## an O vacancy in amorphous InGaZnO4
DFT (r2SCAN) results
remark: a learned potential made the glass; not checked against measurements
standard deviation over sites of the lowest single-hop vacancy migration barrier, charge +2: 0.27 eV

## electron-attachment-induced cleavage of vapor-phase RhOBr₂ into neutral RhBr₂ and the atomic oxygen anion
B2GP-PLYP-D3(BJ)//ωB97X-D3(BJ) results
remark: not checked against measurements
thermochemical threshold at 0 K: 2.83 eV

## hydroxylated (1̄11) surface of monoclinic HfO₂ with 2.3 terminal and 2.3 bridging OH groups per nm², surface O atom (bonded to Hf, and to Ta of the adsorbate; 0.2 Å above the adsorbate-free surface's top heavy atom) beside the adsorbed product of the step O-H* + TaCl5 → O-TaCl4* + HCl, areal coverage of 0.76 per square nanometer
r²SCAN ΔSCF on r²SCAN+rVV10 geometries results
remark: its lab check passed, but had no case like this; the product may have lower forms
oxygen 1s ionisation energy referred to the adsorbate-free surface's vacuum level after calibration against a single measured line: 535.59 eV
binding energy offset of the oxygen 1s photoemission peak from the substrate's own peak: 0.38 eV
initial-state contribution to the substrate-referenced oxygen 1s binding-energy shift: 0.47 eV
O 1s final-state shift vs. the substrate line: -0.09 eV

## Mo(HI)(NH)I adsorbed on Mo/N-terminated β-Mo2N(001)
rev-vdW-DF2 results
remark: the program warned about an electronic state; some starts fell apart, so it may be short-lived
shortest bond between an Mo atom of the adsorbate and an Mo atom of the surface: 2.53 Å
minimum adsorbate–surface I–Mo distance: 2.82 Å
minimum adsorbate–surface N–Mo distance: 2.01 Å
max. Mo-I bond length (adsorbate): 2.91 Å
length of the I–H bond in the adsorbed state: 1.69 Å
length of the Mo–N bond in the adsorbed state: 1.88 Å

## fcc Ir(111) / ~10 Å melt-quenched W₂N / fcc Ir(111) junction, lowest-energy configuration among 3 small samples, ordered bottom → top, parallel close-packed directions, leads aligned to each other
r²SCAN + Landauer transport results
remark: this method missed its lab check on sharp joins of pure metals; a learned potential made the glass
resistance-area product: 3.38 fΩ m²
mean reflection coefficient for electrons: 86.5 %
Landauer conductance per unit cross-sectional area: 0.2561 ×10¹⁵ S/m²

## amorphous Al₂O₃ film surface with an areal OH density of 7.2/nm², reaction PhCOOH → C7H5O2* + H* (by O-H scission; PhCOOH = benzoic acid), 1.11 nm² slab cell, gas phase at 10 Pa
transition-state theory on ωB97M-V//r²SCAN+rVV10 results
remark: r2SCAN+rVV10 missed its lab check on sticking probabilities; includes a surface proton's move; one patch of a glass that a learned potential made; other bonds change too; the product can fall back, so it assumes a further step that takes 1 s; the slab has a lower form
log10 of net reaction events per site per second at 150 °C, disregarding competing reactions: 1.8
log10 of net reaction events per site per second at 250 °C, disregarding competing reactions: 1.3
log10 of net reaction events per site per second at 350 °C, disregarding competing reactions: -0.8
log10 of net reaction events per site per second at 450 °C, disregarding competing reactions: -2.6

## AlN(101̄0) with 1 ML of NH₂ on Al and 1 ML of H on N (1 ML = one per top-layer atom of that element), surface N atom (bonded to H and Al, and to Mo of the adsorbate; level with the adsorbate-free surface's top heavy atom) beside the adsorbed product of the step N-H* + MoO2Cl2 → N-MoO2Cl* + HCl, areal coverage of 1.08 per square nanometer
r²SCAN ΔSCF on r²SCAN+rVV10 geometries results
remark: its lab check passed, but had no case like this; the product may have lower forms
nitrogen 1s ionisation energy referred to the adsorbate-free surface's vacuum level after calibration against a single measured line: 401.32 eV
binding energy offset of the nitrogen 1s photoemission peak from the substrate's own peak: 0.46 eV
initial-state contribution to the substrate-referenced nitrogen 1s binding-energy shift: 0.41 eV
N 1s final-state shift vs. the substrate line: 0.05 eV

## the reactant complex of the gas-phase ligand exchange Al(CH3CH(CH3)O)(CH3)2 + AlCl3 → Al(CH3)2Cl + Al(CH3CH(CH3)O)Cl2, singlet
r²SCAN-D4//ωB97X-D3(BJ) results
remark: not checked against measurements
enthalpy relative to the separated reactants at 298 K: -121.4 kJ mol⁻¹

## Al(111) with Zn in a quarter of its top layer
r²SCAN+rVV10 results
remark: the added element's arrangement is assumed
E_d − E_F (outermost-layer Zn atoms): -7.61 eV

## one iridium atom on a suspended hexagonal BN single layer with one nitrogen monovacancy
HSE06+rVV10 on r²SCAN+rVV10 geometries results
remark: the same calculation in r2SCAN+rVV10 missed its lab check
maximum binding energy over all sites, relative to the free atom (positive = bound): 8.71 eV
energy of the transition state for crossing the sheet, with the free atom as zero: -4.45 eV
most favourable site energy, adatom on the perfect sheet taken as zero: -7.81 eV
energy difference between the penetration transition state and an adatom on the pristine sheet, positive if the transition state is higher: -3.55 eV

## bare cubic TaN(100), distorted, etch step *NH + HCl(g) → Cl (on 1 Ta) + *NH-H (HCl splitting its H-Cl bond; once the site has reacted with 1 HCl), 1.54 nm² supercell
r²SCAN+rVV10 results
remark: the ideal slab's distortion is peculiar to this cell
TS Bader partial charge on the reacting Ta atom: 1.84 e
TS Bader partial charge on the reacting N atom: -1.54 e
TS Bader partial charge on the reacting Cl atom: -0.50 e
TS Bader partial charge on the reacting H atom: 0.38 e

## reaction 2 Al(CH3CH(CH2)CH3)3(g) + Cu(acac)2(g) → CuAl2(s) + 2 Hacac(g) + 6 CH3C(CH2)CH3(g) + 2 H2(g), Hacac: acetylacetone (enol), acac: acetylacetonate
ωB97M-V with measured sublimation enthalpies and rev-vdW-DF2's formation energy of the solid results
remark: this method missed its lab check
ΔH(298 K) of reaction: 2.83 eV